{"compound": "Cr5Ge3", "space_group": "I4/mcm", "method": "DFT-r2SCAN", "density of states within about 0.4 eV of the Fermi level [states/eV per atom]": 1.000}
{"compound": "Al₄Pt₅PdSr₂", "space_group": "Cmmm", "method": "DFT (LDA)", "remark": "doubtful", "density of states within about 0.4 eV of the Fermi level [states/eV per atom]": 0.260}
{"compound": "TiSeS", "space_group": "P4̄m2", "method": "DFT-PBEsol", "density of states within about 0.4 eV of the Fermi level [states/eV per atom]": 0.299}
{"compound": "C₁₂H₁₂Cl₄AgN₂", "space_group": "P1̄", "method": "rVV10", "remark": "doubtful: a missing or small moment may come from starting with too little spin, or none", "density of states within about 0.4 eV of the Fermi level [states/eV per atom]": 0.080}
{"compound": "Ni₂VTiSi₄", "space_group": "P4/mmm", "system": "P4/mmm order with 67% unlike pairs", "method": "MS0", "density of states within about 0.4 eV of the Fermi level [states/eV per atom]": 0.481}
{"compound": "Ga₂Sn₇O₆", "space_group": "C2/m", "method": "DFT-HSE06", "density of states within about 0.4 eV of the Fermi level [states/eV per atom]": 0.184}
{"compound": "Zn₁₃Fe", "space_group": "C2/m", "system": "+2.4% biaxial strain in the (001) plane, other dimensions held", "method": "r2SCAN+rVV10", "density of states within about 0.4 eV of the Fermi level [states/eV per atom]": 0.279}
{"compound": "SnIn₃Au₁₂", "space_group": "P4/mmm", "method": "vdW-DF2", "density of states within about 0.4 eV of the Fermi level [states/eV per atom]": 0.348}
{"compound": "Ni₆Pt₂Fe₆PdCo", "space_group": "Cm", "method": "SOGGA11", "density of states within about 0.4 eV of the Fermi level [states/eV per atom]": 1.180, "spin polarisation near the Fermi level [%]": -41.21, "largest spin moment on one atom [μB]": 2.687}
{"compound": "Cr₄TiHf", "space_group": "Pmma", "method": "vdW-DF3-opt2", "density of states within about 0.4 eV of the Fermi level [states/eV per atom]": 0.730}
{"compound": "In₂ZrTi₃C₂", "space_group": "P3̄m1", "system": "on the lattice of Hf3ZrIn2C2", "method": "MS-PBEl", "density of states within about 0.4 eV of the Fermi level [states/eV per atom]": 0.386}
{"compound": "BiTi₂Sc₂Sb", "space_group": "Cmcm", "method": "DFT-r2SCAN", "density of states within about 0.4 eV of the Fermi level [states/eV per atom]": 1.064, "energy relative to the I4mm order [meV/atom]": 3.143}
{"compound": "Eu6FeCoC8", "space_group": "P-1", "method": "DFT-PBEsol", "remark": "doubtful", "density of states within about 0.4 eV of the Fermi level [states/eV per atom]": 2.141, "spin polarisation near the Fermi level [%]": 85.38, "largest spin moment on one atom [μB]": 6.639}
{"compound": "Ti8SiC3", "space_group": "R-3m", "method": "OFR2", "density of states within about 0.4 eV of the Fermi level [states/eV per atom]": 0.703}
{"compound": "ReTiV₂S₈", "space_group": "Pmm2", "system": "Pmm2 order with 0% unlike pairs", "method": "r2SCAN+D3(BJ)", "density of states within about 0.4 eV of the Fermi level [states/eV per atom]": 0.251, "spin polarisation near the Fermi level [%]": -22.38, "largest spin moment on one atom [μB]": 0.988, "energy relative to the Pmm2 order with 57% unlike pairs [meV/atom]": -0.073}
{"compound": "Fe₂MnSi", "space_group": "Pm3̄m", "method": "optPBE-vdW", "remark": "not the ground state", "density of states within about 0.4 eV of the Fermi level [states/eV per atom]": 0.977, "spin polarisation near the Fermi level [%]": 70.96, "largest spin moment on one atom [μB]": 2.910}
{"compound": "GeAs2", "space_group": "Pa-3", "method": "DFT-PBEsol", "density of states within about 0.4 eV of the Fermi level [states/eV per atom]": 0.367}
{"compound": "NbFeNi", "space_group": "Pma2", "method": "DFT-HSE06", "density of states within about 0.4 eV of the Fermi level [states/eV per atom]": 0.615, "spin polarisation near the Fermi level [%]": 7.30, "largest spin moment on one atom [μB]": 3.234}
{"compound": "BaPdSn2", "space_group": "Pnma", "method": "DFT-r2SCAN", "density of states within about 0.4 eV of the Fermi level [states/eV per atom]": 0.394}
{"compound": "NiCo₃Zr₄Si₄", "space_group": "I4̄2m", "system": "+1% biaxial strain in the (001) plane", "method": "DFT-PBEsol", "density of states within about 0.4 eV of the Fermi level [states/eV per atom]": 1.155, "energy relative to the unstrained cell [meV/atom]": 2.538, "mean in-plane stress, positive in tension [GPa]": 2.684}
{"compound": "CuNi₂Sc₃", "space_group": "P3̄m1", "system": "-1.6% biaxial strain in the (0001) plane", "method": "HISS", "density of states within about 0.4 eV of the Fermi level [states/eV per atom]": 0.488, "energy relative to the unstrained cell [meV/atom]": 4.565, "mean in-plane stress, positive in tension [GPa]": -2.789}
{"compound": "Ni₈Pt₂Co", "space_group": "C2/m", "system": "+1% biaxial strain in the (010) plane, other dimensions held", "method": "DFT-HSE06", "density of states within about 0.4 eV of the Fermi level [states/eV per atom]": 0.345, "spin polarisation near the Fermi level [%]": -34.96, "largest spin moment on one atom [μB]": 2.187}
{"compound": "Ir₈HfMg₃", "space_group": "P3m1", "system": "on the lattice of Mg3HfCo8", "method": "DFT-r2SCAN", "density of states within about 0.4 eV of the Fermi level [states/eV per atom]": 0.405}
{"compound": "Ga₅OsU", "space_group": "P4/mmm", "system": "+3% biaxial strain in the (100) plane", "method": "DFT-r2SCAN", "density of states within about 0.4 eV of the Fermi level [states/eV per atom]": 0.482, "largest spin moment on one atom [μB]": 2.361, "energy relative to the unstrained cell [meV/atom]": 12.82, "mean in-plane stress, positive in tension [GPa]": 5.969}
{"compound": "NiCoRu₆Mo₄", "space_group": "Cm", "system": "+1.5% uniaxial strain along [001], other dimensions held", "method": "r2SCAN+rVV10", "density of states within about 0.4 eV of the Fermi level [states/eV per atom]": 1.010}
{"compound": "Al₃B₄N₄P₃", "space_group": "Imm2", "method": "DFT (LDA)", "remark": "doubtful", "density of states within about 0.4 eV of the Fermi level [states/eV per atom]": 0.138}
{"compound": "CuNiLaNaAs₂", "space_group": "P6̄m2", "system": "+0.8% biaxial strain in the (0001) plane", "method": "DFT-HSE06", "density of states within about 0.4 eV of the Fermi level [states/eV per atom]": 0.306, "energy relative to the unstrained cell [meV/atom]": 1.567, "mean in-plane stress, positive in tension [GPa]": 1.512}
{"compound": "Zn₂NiCo₁₁Ru₂", "space_group": "I4/mmm", "system": "+2% biaxial strain in the (001) plane", "method": "SOGGA11", "density of states within about 0.4 eV of the Fermi level [states/eV per atom]": 1.664, "spin polarisation near the Fermi level [%]": -23.17, "largest spin moment on one atom [μB]": 1.426}
{"compound": "Ta₆NbZr₃Si₈", "space_group": "P1", "method": "DFT-HSE06", "density of states within about 0.4 eV of the Fermi level [states/eV per atom]": 0.334}
{"compound": "AuCuBa₂As₂", "space_group": "C2/m", "system": "+1.5% shear strain between [010] and [100]", "method": "DFT-r2SCAN", "density of states within about 0.4 eV of the Fermi level [states/eV per atom]": 0.139}
{"compound": "TaAl₂C₂", "space_group": "Imm2", "method": "DFT-HSE06", "density of states within about 0.4 eV of the Fermi level [states/eV per atom]": 0.306}
{"compound": "W₃TaSe₈", "space_group": "Pmm2", "system": "+1.6% biaxial strain in the (010) plane", "method": "GFN1-xTB (tight binding)", "density of states within about 0.4 eV of the Fermi level [states/eV per atom]": 0.439}